First-principles data

r2SCAN predicts that Fe2 Mn1 V1 in Fm$\bar{3}$m has a volume of 12 Å3/atom.
HSE06 predicts that Cu1 Ga1 Ge2 N4 in I$\bar{4}$ has a theoretical smallest direct gap of 1.96 eV.
Boltzmann equation in PET-MAD, on a structure that the potential relaxed and DFT didn't gives As6 Ba11 In1 Sb3 in Iba2 (temperature: 300) a coherence (tunnelling) conductivity normalised to total κ$_{L}$ at 300 K (BTE, MLIP force constants) of 69.55 %, a relative contribution of four-phonon processes to the scattering of heat-carrying modes at 300 K, from the Boltzmann transport equation with a machine-learned potential of 14.7 %, a mean free path above which phonons carry half of the heat at 300 K (Boltzmann transport, machine-learned potential) of 5.7 nm, an a-axis lattice thermal conductivity at 300 K (BTE, machine-learned potential) of 0.30 W/m-K, a κ$_{ph}$,b (300 K, MLIP + BTE) of 0.27 W/m-K and a c-axis lattice thermal conductivity at 300 K from the Boltzmann transport equation with a machine-learned potential of 0.31 W/m-K.
r2SCAN+rVV10 predicts that Li3 P1 Se4 in Pmn2$_{1}$ has a volume of 23 Å3/atom.
r2SCAN predicts that B2 V1 in I4$_{1}$/amd has a bulk resistivity at room temperature of 13 uOhm cm. Experiment gives B2 V1 (P6/mmm) a resistivity of 13 μΩ cm.
r2SCAN+rVV10 gives K1 O6 Sn2 Tl1 in Fm$\bar{3}$m an a-axis plasma energy ħω_p of 2.87 eV, a plasma frequency ω$_{p}$ along b of 2.87 eV, an ω$_{p}$,c of 2.87 eV and a largest principal plasma frequency of 2.87 eV.
r2SCAN gives Ge2 Mo1 Nb4 P1 in I4/mcm a net magnetization of 0.0 μ_B/atom.
HSE06 predicts that Ho1 Li1 S2 in P$\bar{4}$2$_{1}$m (remark: 4f levels left out) has a theoretical bandgap of 3.2 eV.
perturbation theory (r2SCAN) predicts that Ga1 Ge2 Sb1 Te6 in P$\bar{3}$1c has an AMSET input high-frequency relative permittivity of 17.6.
HSE06 predicts that ordered Ga$_{0.2}$Al$_{0.8}$P in Cm has a net magnetization of 0.0 μ_B/atom.
r2SCAN+rVV10 predicts that Ba1 In2 P2 in P6$_{3}$/mmc has a mass density of 5.14 g cm⁻³, a formation energy with respect to competing phases of 6 meV/atom and a cohesive energy per atom of 3.69 eV atom⁻¹.
r2SCAN+rVV10 gives Al1 Co1 Cr1 Fe1 O12 Tb4 in P$\bar{1}$ an E$_{f}$ of -3.2 eV atom⁻¹.
r2SCAN gives Ba2 N4 Th3 in P$\bar{3}$m1 a minimum plasma energy over polarizations of 2.51 eV, a second-largest principal plasma energy ħω_p as a fraction of the largest of 1, a solar absorptance α$_{s}$ (flat surface) of 48 %, a daylight transmittance at a film thickness of 10 nm of 77 %, a −ε′/ε″ (633 nm) of 0.39 and a reflectivity at 633 nm of 42 %.
r2SCAN gives Na1 Ni4 O5 in P$\bar{1}$ a mass density of 6.07 g cm⁻³, a formation energy with respect to competing phases of 31 meV/atom, a cohesive energy per atom of 4.62 eV atom⁻¹ and a N(E$_{F}$) of 0.05 per eV per atom.
HSE06 predicts that F6 Si1 Zn2 in Pa$\bar{3}$ has a net magnetization of 0.0 μ_B/atom.
Boltzmann transport at a constant relaxation time (r2SCAN's bands fitted to HSE06's, with spin-orbit coupling) predicts that Cu2MoO4 in I-4 (temperature: 900, bands: hse06, doping: 19) has a CRTA Seebeck coefficient α at 900 K for 10¹⁹ cm⁻³ electron doping of -539 μV K⁻¹, a conductivity mass of electrons (n = 10¹⁹ cm⁻³, T = 900 K) of 2.01 mₑ, a N$_{v}$*K* (n-type, 10¹⁹ cm⁻³, 900 K) of 1.1, a doping-optimized n-type power factor at 900 K for a 10 fs scattering time of 30.6 μW/(cm K²), a best-axis power factor S²σ at optimal electron doping at 900 K for a relaxation time of 10 fs of 44.8 μW/(cm K²) and a thermoelectric power factor (PF) anisotropy ratio, best/worst axis, with electron doping optimized for the best axis (T = 900 K) of 18.1.
r2SCAN+rVV10 predicts that ordered ZnGa$_{0.5}$Al$_{0.5}$ in R$\bar{3}$m has a mass density of 6.11 g cm⁻³, a cohesive energy per atom of 2.49 eV atom⁻¹ and a N(E$_{F}$) of 0.317 per eV per atom.
r2SCAN gives O5 Ru1 Sr3 in P4/mmm a compression modulus of 130 GPa.
r2SCAN gives the (17$\bar{1}$) facet of Si10 Ta2 W3 in C2/m a surface energy σ of 2.1 J/m2.
r2SCAN+rVV10 gives the (0001) facet of Cr1 Mo1 S2 Se2 in P$\bar{6}$m2 a surface energy σ of 0.2 J/m2.
HSE06 gives S2 Se16 in P$\bar{1}$ a theoretical smallest direct gap of 2.55 eV.
strained cells' levels (r2SCAN, without spin-orbit coupling) gives ordered Tl$_{2}$SiTe$_{2.5}$Se$_{0.5}$ in C2 a conduction-band deformation potential of 1.1 eV.
r2SCAN predicts that F2 Ge1 O1 in Pna2$_{1}$ has a net magnetization of 0.0 μ_B/atom.
r2SCAN predicts that Ca1 Cu2 Na1 O4 in I4/mmm has a modulus of rigidity of 69 GPa and a tensile modulus of 175 GPa.